DFT results

- Zr2S3(11-20) surface [R-3], 12.3 Å thick film: DFT (LDA) (remark: doubtful: it includes the strain energy of another functional's geometry) surface energy 1.0 J/m²